First-principles data

Within r2SCAN+rVV10 on rev-vdW-DF2 geometries, an ordered monolayer of the alkyne C10H18 (R-C≡CH → RCC* + ½ H2, R = octyl) on bare Cu(111) surface (2-molecule cell, 5.21 molecules/nm²) (remark: this kind of calculation missed its lab check; such changes were mostly too negative) is found to have a change in work function on coating of -2.04 eV.
An ordered monolayer of the phosphonic acid C11H25O3P (R-PO(OH)2 → RPO3H* + H*, R = undecyl, H* on a surface anion) on bare α-Al₂O₃(0001) slab (1-molecule cell, 5.11 molecules/nm²) was studied in r2SCAN+rVV10 on rev-vdW-DF2 geometries (remark: this kind of calculation missed its lab check; such changes were mostly too negative; protons moved, so the layer isn't quite the equation's product; includes a rearrangement of the surface), where its change in work function on coating (the step in the vacuum level, with no band bending) equals 0.00 eV.
An ordered monolayer of the phosphonic acid C4H11O3P (R-PO(OH)2 → RPO3* + H2, R = butyl) on bare Mo(110) surface (2-molecule cell, 4.09 molecules/nm²) was studied in r2SCAN+rVV10 on rev-vdW-DF2 geometries (remark: this kind of calculation missed its lab check; such changes were mostly too negative), where its change in work function on coating equals -1.42 eV.